First-principles data

Task: estimate the HSE06 result for a neutral vacant Ni site ($\mathrm{Va_{Ni}}$) (next to 5 Si and 3 V) in VNi$_2$Si$_3$ (R3m) (24-atom cell, from the pure elements) (remark: doubtful: it includes the strain energy of another functional's geometry).
Answer: E$_{form}$ 1.43 eV